Calculated properties

Ca2PtGa10 intermetallic (I4/mmm) was studied in r2SCAN meta-GGA, where its reflectivity for light of wavelength 450 nm equals 61 %, its reflectivity for light of wavelength 550 nm equals 60 %, its reflectivity for light of wavelength 633 nm equals 56 % and its reflectivity for light of wavelength 650 nm equals 55 %. Within r2SCAN meta-GGA, La3Sc2S7 (C2/m) is found to have a reflectivity for light of wavelength 450 nm of 25 %, a reflectivity for light of wavelength 550 nm of 20 %, a reflectivity for light of wavelength 633 nm of 17 % and a reflectivity for light of wavelength 650 nm of 17 %. CaScPdPt (F-43m) was studied in r2SCAN meta-GGA, where its reflectivity for light of wavelength 450 nm equals 50 %, its reflectivity for light of wavelength 550 nm equals 55 %, its reflectivity for light of wavelength 633 nm equals 60 % and its reflectivity for light of wavelength 650 nm equals 61 %. Within r2SCAN meta-GGA, Ag4GaAl2 (P3m1) is found to have a reflectivity for light of wavelength 450 nm of 75 %, a reflectivity for light of wavelength 550 nm of 73 %, a reflectivity for light of wavelength 633 nm of 73 % and a reflectivity for light of wavelength 650 nm of 73 %.